Calculated properties

According to DFT (PBEsol), CdAlB4 (No. 71) has a polycrystalline longitudinal elastic wave velocity v_l of 7.383 km s⁻¹, a speed of sound (shear waves, polycrystal) of 3.965 km s⁻¹ and a Debye temperature from elastic constants of 618.0 K. According to PET-MAD-S 1.6 (machine-learned potential), Cd4LaY (No. 216) has a polycrystalline longitudinal elastic wave velocity v_l of 3.874 km s⁻¹, a speed of sound (shear waves, polycrystal) of 2.344 km s⁻¹ and a Debye temperature from elastic constants of 264.8 K. At the DFT (PBEsol) level, Ac4Se3STe2 (Cm) shows a polycrystalline longitudinal elastic wave velocity v_l of 3.269 km s⁻¹, a speed of sound (shear waves, polycrystal) of 1.662 km s⁻¹ and a Debye temperature from elastic constants of 171.4 K. According to PET-OMat-S (machine-learned potential), ScNbAl4 (No. 216) has a polycrystalline longitudinal elastic wave velocity v_l of 7.621 km s⁻¹, a speed of sound (shear waves, polycrystal) of 4.788 km s⁻¹ and a Debye temperature from elastic constants of 610.9 K. At the HSE06 hybrid DFT level, Cs4Si2AsP3 (Cm) shows a polycrystalline longitudinal elastic wave velocity v_l of 2.817 km s⁻¹, a speed of sound (shear waves, polycrystal) of 1.582 km s⁻¹ and a Debye temperature from elastic constants of 161.2 K. At the DFT (PBEsol) level, SrCa3Sb8 (No. 8) shows a polycrystalline longitudinal elastic wave velocity v_l of 3.353 km s⁻¹, a speed of sound (shear waves, polycrystal) of 1.942 km s⁻¹ and a Debye temperature from elastic constants of 211.2 K. At the DFT (PBEsol) level, TiAu5 (No. 65) shows a polycrystalline longitudinal elastic wave velocity v_l of 3.533 km s⁻¹, a speed of sound (shear waves, polycrystal) of 1.370 km s⁻¹ and a Debye temperature from elastic constants of 180.6 K. At the DFT (PBEsol) level, AgMn2GaTe4 (I-42m) shows a polycrystalline longitudinal elastic wave velocity v_l of 3.333 km s⁻¹, a speed of sound (shear waves, polycrystal) of 1.529 km s⁻¹ and a Debye temperature from elastic constants of 166.6 K. At the SevenNet-l3i5 (machine-learned potential) level, TaAlCu4 (No. 216) shows a polycrystalline longitudinal elastic wave velocity v_l of 4.583 km s⁻¹, a speed of sound (shear waves, polycrystal) of 2.078 km s⁻¹ and a Debye temperature from elastic constants of 294.4 K. According to DFT (PBEsol), ScZrCoZn (P4mm) has a polycrystalline longitudinal elastic wave velocity v_l of 5.069 km s⁻¹, a speed of sound (shear waves, polycrystal) of 2.562 km s⁻¹ and a Debye temperature from elastic constants of 335.7 K. At the DFT (PBEsol) level, Ga3SnCN3 (No. 6) shows a polycrystalline longitudinal elastic wave velocity v_l of 6.844 km s⁻¹, a speed of sound (shear waves, polycrystal) of 3.912 km s⁻¹ and a Debye temperature from elastic constants of 556.7 K. According to DFT (PBEsol), SrCaIr4Ge4 (No. 65) has a polycrystalline longitudinal elastic wave velocity v_l of 4.517 km s⁻¹, a speed of sound (shear waves, polycrystal) of 2.608 km s⁻¹ and a Debye temperature from elastic constants of 328.2 K. According to DFT (PBEsol), TaNb2C2 (No. 71) has a polycrystalline longitudinal elastic wave velocity v_l of 6.606 km s⁻¹, a speed of sound (shear waves, polycrystal) of 3.780 km s⁻¹ and a Debye temperature from elastic constants of 534.4 K. According to DFT (PBEsol), CuInPd (No. 11) has a polycrystalline longitudinal elastic wave velocity v_l of 4.453 km s⁻¹, a speed of sound (shear waves, polycrystal) of 2.117 km s⁻¹ and a Debye temperature from elastic constants of 285.7 K. According to DFT (PBEsol), Ba3Rh6Zn2Cd (No. 12) (remark: doubtful: it relaxed to a cell whose proportions differ from the given one's by over 8%) has a polycrystalline longitudinal elastic wave velocity v_l of 3.963 km s⁻¹, a speed of sound (shear waves, polycrystal) of 2.001 km s⁻¹ and a Debye temperature from elastic constants of 233.0 K. According to PET-OMat-S (machine-learned potential), NiAl7 (No. 225) has a polycrystalline longitudinal elastic wave velocity v_l of 6.206 km s⁻¹, a speed of sound (shear waves, polycrystal) of 2.974 km s⁻¹ and a Debye temperature from elastic constants of 401.6 K. At the DFT (PBEsol) level, Y2ScRh3Ni3In3 (No. 44) shows a polycrystalline longitudinal elastic wave velocity v_l of 4.417 km s⁻¹, a speed of sound (shear waves, polycrystal) of 1.786 km s⁻¹ and a Debye temperature from elastic constants of 235.8 K. According to DFT (PBEsol), Ta2NbW3 (No. 65) has a polycrystalline longitudinal elastic wave velocity v_l of 4.697 km s⁻¹, a speed of sound (shear waves, polycrystal) of 2.256 km s⁻¹ and a Debye temperature from elastic constants of 296.8 K. According to r2SCAN meta-GGA, MgAg2SiSe2S2 (Pc) has a polycrystalline longitudinal elastic wave velocity v_l of 4.143 km s⁻¹, a speed of sound (shear waves, polycrystal) of 1.907 km s⁻¹ and a Debye temperature from elastic constants of 224.1 K. According to PET-OMat-S (machine-learned potential), Ca6ZrO8 (No. 225) has a polycrystalline longitudinal elastic wave velocity v_l of 7.185 km s⁻¹, a speed of sound (shear waves, polycrystal) of 4.265 km s⁻¹ and a Debye temperature from elastic constants of 572.0 K. According to SevenNet-0 (machine-learned potential), VMn3 (No. 221) has a polycrystalline longitudinal elastic wave velocity v_l of 5.944 km s⁻¹, a speed of sound (shear waves, polycrystal) of 1.322 km s⁻¹ and a Debye temperature from elastic constants of 200.3 K. At the DFT (PBEsol) level, Nb4Rh4SbAs3 (No. 215) shows a polycrystalline longitudinal elastic wave velocity v_l of 4.921 km s⁻¹, a speed of sound (shear waves, polycrystal) of 1.668 km s⁻¹ and a Debye temperature from elastic constants of 216.2 K. According to DFT (PBEsol), Mn2FeAl (No. 123) has a polycrystalline longitudinal elastic wave velocity v_l of 6.815 km s⁻¹, a speed of sound (shear waves, polycrystal) of 3.792 km s⁻¹ and a Debye temperature from elastic constants of 556.0 K. At the DFT (PBEsol) level, Ta10AgAu (C2/m) shows a polycrystalline longitudinal elastic wave velocity v_l of 4.177 km s⁻¹, a speed of sound (shear waves, polycrystal) of 1.953 km s⁻¹ and a Debye temperature from elastic constants of 252.4 K.